Simulation summary

CH (P-3m1)
functional: r²SCAN+rVV10
shear modulus: 71 GPa
Young's modulus: 165 GPa

Nb3ReOs intermetallic (R-3m, #166), (10-11) slab
functional: r2SCAN
work function: 3.63 eV

CoMoN2 (P63/mmc)
functional: r2SCAN
formation energy: -0.25 eV/atom

PdAg4Au7 intermetallic (P2/m, #10)
functional: r2SCAN
volume: 17.2 Å³/atom

Y3NiSn3 intermetallic (C2/m, #12)
functional: r2SCAN
shear modulus: 42 GPa
Young's modulus: 107 GPa

WGa2 intermetallic (Cmcm, #63)
functional: r2SCAN
formation energy: 0.05 eV/atom

K2SrB3CN2 (C2, #5)
functional: r²SCAN+rVV10
volume: 24.8 Å³/atom

Ac3Pb4 intermetallic (Cmcm, #63), (010) slab
functional: r²SCAN+rVV10
work function: 3.12 eV

nickel cobalt oxide (NiCoO2) (R-3m, #166)
functional: r²SCAN+U
volume: 9.4 Å³/atom

K3Au (Cmcm), compare: mixture
functional: RPBE
volume in RPBE: 53.70 Å³ per atom
formation energy in RPBE: -0.205 eV per atom

SrLa2Ni2B2ON2 (I4/mmm, #139)
functional: r²SCAN+rVV10
remark: the magnetic order is undecided
largest atomic moment: 0.25 μB
magnetisation: 0.05 T
size of the spin polarisation at Fermi level: 4 %
lead of parallel spins over the best other order: 0.0 meV per magnetic atom

Au2AlO2 (R-3m)
functional: r2SCAN
theoretical band gap: 0.00 eV

BaZnS2 (Pnma), (012) surface
functional: r2SCAN
surface energy: 0.51 J/m2

strontium lanthanum aluminum oxide (Sr2LaAlO5) (Ima2, #46)
functional: r2SCAN
shear modulus: 62 GPa
Young's modulus: 156 GPa

BaSrScO3Cl (P-421m, #113)
functional: r2SCAN
density: 4.65 g/cm³
energy above competing phases: 11 meV/atom
cohesive energy: 5.82 eV/atom

UVO5 (Pbcm)
functional: r²SCAN+U
largest atomic moment: 0.88 μB
magnetisation: 0.00 T
lead of parallel spins over the best other order: -11 meV per magnetic atom

sodium niobium oxide (Na13Nb4O17) (P-1, #2)
functional: r2SCAN
energy above competing phases: 18 meV/atom

ZnAlON (R32), Be on Al's site
functional: r²SCAN, against HSE06's band edges
defect's acceptor level, above the valence-band top: 1.19 eV
defect's deepest level, from the nearer band edge: 1.19 eV

NaBa3TaO6 (R-3c), elements: metals
functional: r2SCAN
energy of the cheapest swap of two unlike atoms: 1.94 eV

Hf26Ta2Mo4C19N13 (P4/mmm, #123)
functional: r2SCAN
formation energy: -1.31 eV/atom

iridium platinum silicide (IrPt7Si4) (P-43m, #215)
functional: r2SCAN
shear modulus: 76 GPa
Young's modulus: 206 GPa

BeSi4O9 (P-1), carriers: electrons
functional: HSE06
least vertical distance from the electrons' band to the next, near its edge, in HSE06, up to 5 eV: 1.60 eV

Pr3Al3V2O12 (Ia-3d)
functional: HSE06
remark: 4f levels left out
theoretical band gap: 3.20 eV

barium palladium indium oxide (Ba4PdIn2O8) (I4/mmm, #139), point defect He_i
functional: r2SCAN
remark: in a cell of 30 atoms
binding energy of one added He atom: -0.62 eV
volume that one added He atom takes up: 3.6 Å³